First-principles data

KLiTa2O6 (space group Cmmm, No. 65) by PW91 (remark: doubtful: it includes the strain energy of another functional's geometry) → E_f -2.65 eV atom⁻¹